Simulation summary

compound, symmetry, system, method, interatomic distance of the most elongated Ti-N neighbor pair at 0% strain in tension [angstrom], interatomic distance of the most elongated Ti-N neighbor pair at 1% strain in tension [angstrom], interatomic distance of the most elongated Ti-N neighbor pair at 2.5% strain in tension [angstrom], interatomic distance of the most elongated Ti-N neighbor pair at 5% strain in tension [angstrom], interatomic distance of the most elongated Ti-N neighbor pair at 7.5% strain in tension [angstrom], interatomic distance of the most elongated Ti-N neighbor pair at 10% strain in tension [angstrom]
TiN, Fm-3m, "ordered alloy with W on 1 of 8 Ti sites, neutral Ti7WN8 cell of symmetry Fm-3m, in tension along [100], other stresses relaxed", r2SCAN, 2.097, 2.122, 2.159, 2.220, 2.283, 2.350